Calculated properties

(101) face of alpha-cristobalite SiO2 carrying 4.9 hydroxyls per square nanometre as single silanols, Cl atom (in Cl3HHfInO2; bonded to Hf; one of 2 alike) of the adsorbed product of the step In-O-H* + HfCl4 → In-O-HfCl3* + HCl (earlier: InMe3 binds at O-H and loses Me as CH4, then H2O replaces the grafted group's Me with OH, releasing CH4 (twice)), surface coverage 0.61 nm⁻² by r²SCAN+rVV10 (remark: the product may have lower forms) -> chlorine–hafnium bond length 2.37 Å, perpendicular height above the outermost heavy atom of the adsorbate-free substrate 1.2 Å
bare monoclinic HfO2(-111), Cl atom (bonded to Hf of the surface) of reacted HCl (split into Cl (on Hf) and H (on O)), coverage 0.76 per nm² by r²SCAN+rVV10 (remark: other products may be lower) -> bond length between adsorbate Cl and surface Hf 2.54 Å, perpendicular height above the outermost heavy atom of the adsorbate-free substrate 1.0 Å